Calculated properties

r²SCAN gives an IrSc6O12(0001) slab (R-3, No. 148) a surface energy of 0.92 J/m2.
r2SCAN+rVV10 gives a Cu4KSb2(0001) slab (R-3m, No. 166) a surface energy of 0.51 J/m2.